## cobalt diboride (Pmmn)
MS-B86bl results
volume: 7.7 Å³ per atom

## ZrAgSn (P6_3mc)
GGA-PBEsol results
electronic DOS in a window of about ±0.2 eV centered on the Fermi energy: 0.356 states/eV per atom
G_H: 53.98 GPa
E_VRH: 139.5 GPa
elastic modulus C11: 200.9 GPa
elastic modulus C12: 94.52 GPa
elastic modulus C13: 72.42 GPa

## Sr2CN2F2 (P-3m1)
HSE results
volume: 16.9 Å³ per atom

## RbLiCdO2 (C2/m), under biaxial strain of +3% in the (001) plane
r2SCAN+D3(BJ)-ATM results
relative permittivity ε_r (electronic contribution, averaged over directions): 3.565
orientationally averaged refractive index in the long-wavelength limit: 1.888

## B3N2P (Imm2), under biaxial strain of +3.6% in the (100) plane
GW (G0W0@HSE06) results
calculated lowest direct band-gap energy E_dir: 1.568 eV

## ordered Mg0.2Zn0.8O (I-4m2)
HSE results
remark: without LO-TO splitting
highest-frequency Γ mode without LO–TO splitting: 632 1/cm

## LuZr2N3 (P-3m1)
r²SCAN results
lowest zone-center optical phonon frequency (negative if imaginary): 119.0 1/cm

## ordered Ta1.75Nb0.25Mo (I4/mmm)
r²SCAN results
volume: 17.1 Å³ per atom

## YScTi (I4mm)
r²SCAN results
in-plane ρ_0 × λ (⊥ c): 10.04 10⁻¹⁶ Ω m²
product of resistivity and electron mean free path along the c direction: 24.38 10⁻¹⁶ Ω m²

## NbCu (P4/mmm)
r²SCAN results
phonon-induced electrical resistivity parallel to the basal plane at 300 K: 11.76 μΩ cm
ρ_ph(300 K) along c: 24.02 μΩ cm
total EPC strength λ: 0.679
mean free path of electrons at 300 K: 4.707 nm

## KAgCu2Br4 (I222)
evGW0@r2SCAN results
calculated E_gap: 3.44 eV

## Ba2SrSc (Pmmm)
PET-MAD-S 1.6 (machine-learned potential) results
formation energy per atom: 0.34 eV atom⁻¹

## TaIrSi (F-43m)
GGA-PBEsol results
K_0: 229 GPa

## copper iron selenide (P-4m2), same cell size and shape as MnFeSe2
rVV10 results
electronic DOS in a window of about ±0.2 eV centered on the Fermi energy: 0.774 states/eV per atom
Fermi velocity averaged over the Fermi surface: 2.372 10⁵ m/s
spin polarisation of the electronic states near the Fermi level: -6.07 %
highest spin moment of any atom: 2.389 μ_B

## V2MoTe6 (C2/m), -2.25% axial strain in the [010] direction
r2SCAN+D3(BJ) results
volume: 24.8 Å³ per atom

## CdHg2Te3 (P3m1)
GGA-PBEsol results
remark: without LO-TO splitting
highest-frequency Γ mode without LO–TO splitting: 146 1/cm